Y-Ag-Al compound YAgAl₂ (No. 12), neutral yttrium vacancy defect (20-fold site), 36-site supercell; r²SCAN; average DOS within approximately ±0.4 eV of the Fermi level: 0.504 states/eV per atom
In₄BSb₅ (No. 8); PBEsol; average DOS within approximately ±0.4 eV of the Fermi level: 0.086 states/eV per atom
HfTa₂Si₂ (hafnium tantalum silicide) (No. 127), neutral antisite silicon on the hafnium sublattice, 40-site supercell; r²SCAN; average DOS within approximately ±0.4 eV of the Fermi level: 0.298 states/eV per atom
Zr₂S (zirconium sulfide) (No. 194), tin substituting for zirconium, 1 in every 16 substituted; PBEsol; average DOS within approximately ±0.4 eV of the Fermi level: 0.578 states/eV per atom